Calculated properties

Task: estimate the DFT-PBE result for monoclinic magnesium zinc oxide (MgZnO2) in Pm (biaxial ε_∥ = +2%, (010) plane).
Answer: longest Zn–neighbour distance in the first coordination sphere 2.043 Å and strain along the (010) plane normal -1.821 %

Task: estimate the DFT-PBE result for KScO2 in R-3m (+1.6% biaxial strain in the (0001) plane).
Answer: a 3.300 Å, c-axis length 18.36 Å, ρ_calc 3.337 g/cm^3, nearest-neighbor distance averaged over all atoms 2.329 Å, minimum first-shell coordination distance d_min of K 2.749 Å and longest K–neighbour distance in the first coordination sphere 2.749 Å
In experiments on unstrained KScO2 (α-NaFeO2 type, R-3m), a = 3.22, c = 18.3 Å (powder) and the density is 3.46 g/cm³ (powder).

Q: What does DFT-PBE give for MgZn5O6 in Cm (+2.4% biaxial strain in the (001) plane)?
A: The reciprocal of the direction-averaged inverse hole effective mass is 0.569 m_e, the strain energy E_s is 8.668 meV atom⁻¹ and the average in-plane stress (σ_xx + σ_yy)/2 (tensile > 0) is 4.635 GPa.

Q: What does PET-OMat-S (machine-learned potential) give for an atomically thin sheet of tungsten molybdenum sulfide (WMoS4) (uniaxial ΔL/L_0 = +6% along the in-plane direction orthogonal to a shortest lattice vector)?
A: The strain energy E_s is 36.06 meV atom⁻¹ and the in-plane uniaxial stress (+ tensile, − compressive) is 6.399 N/m.

Task: estimate the CHGNet 0.3.0 (machine-learned potential) result for W6MoN7 in P-6m2 (+2% biaxial strain in the (11-20) plane).
Answer: mean atomic volume 10.5 Å^3/atom

Q: What does PET-OMAD-S+D3(BJ) (machine-learned potential) give for SnPtS4 in P-3m1 (+1.5% biaxial strain in the (0001) plane) (remark: doubtful: it relaxed to a cell whose proportions differ from the given one's by over 8%)?
A: The mean atomic volume is 18.4 Å^3/atom.

Q: What does DFT (LDA) give for monoclinic GeSO3 in P21/m (remark: doubtful: it relaxed to a cell whose proportions differ from the given one's by over 8%)?
A: The m_e* is 1.02 m_e.

Q: What does PBE+U give for orthorhombic strontium manganese vanadium oxide (Sr4Mn2V2O9) in Fmmm?
A: The mean atomic volume is 14.7 Å^3/atom.